{"formula": "Zn2InSb2", "sg": "I4/mmm", "case": "+1.2% biaxial strain in the (110) plane", "xc": "vdW-DF3-opt1", "average DOS within approximately ±0.2 eV of the Fermi level [states/eV per atom]": 0.340, "total energy per atom referenced to zero strain [meV atom⁻¹]": 0.028, "mean biaxial stress (tension positive) [GPa]": 0.314}
{"formula": "Sc4InC2Pb", "sg": "P-6m2", "xc": "HSE06", "average DOS within approximately ±0.2 eV of the Fermi level [states/eV per atom]": 0.240, "Hill-averaged shear modulus GH [GPa]": 66.10, "VRH Young's modulus [GPa]": 160.9, "elastic stiffness constant C11 [GPa]": 198.9, "elastic stiffness constant C12 [GPa]": 65.97, "elastic stiffness constant C13 [GPa]": 30.77}